Calculated properties

GaAs (F-43m, cubic), Ni_i at the Ga core of the Lomer edge dislocation, Burgers vector 1/2⟨110⟩, line along ⟨110⟩, glide plane (001), core structure: 5/7 ring, one defect per 16.0 Å of line by DFT-r2SCAN (remark: this method missed its lab check in Si; may be much too strong, as the cell's other dislocations add to the shear; includes the potential of a charged line, which depends on the cell; the crystal between the cell's cores is strongly sheared) => binding energy to the dislocation in charge state +1 (positive = attractive) 0.80 eV
3C-SiC, erbium replacing silicon (Er_{Si}), charge state q = 0, spin S = 1/2, defect density 1×10²⁰ cm⁻³ by r2SCAN + T-matrix and Boltzmann transport (remark: this method missed its lab check; leaves out scattering by the defect's spin or reorientation; may not be converged in the phonon mesh) => κ_lat at room temperature with boundary scattering (L = 20 nm) 29.8 W/(m·K), κ_lat at room temperature with boundary scattering (L = 100 nm) 63.9 W/(m·K), κ_lat at room temperature with boundary scattering (L = 1000 nm) 95.2 W/(m·K)